DFT results

Within HSE06, Ru3IrO8 in Immm is found to have a calculated VBM–CBM gap of 0.21 eV.
Within r²SCAN, Rh$_3$Ca$_2$Si in R-3m is found to have a CIE 1976 lightness of 82, a CIELAB a* (+ red, − green) of -2, a yellowness (b*) of 3 and a chroma in the CIE L*a*b* colour space of 4.
HfMgB$_4$ in Immm was studied in r²SCAN, where its reflectance at a wavelength of 450 nm equals 45 %, its reflectance at a wavelength of 550 nm equals 41 %, its reflectance at a wavelength of 633 nm equals 45 % and its reflectance at a wavelength of 650 nm equals 45 %.
Within r²SCAN, CoMnBaP$_2$ in I-4m2 is found to have a shortest Co–P distance of 2.31 Å, a shortest Mn–P distance of 2.31 Å and a shortest Ba–P distance of 3.36 Å.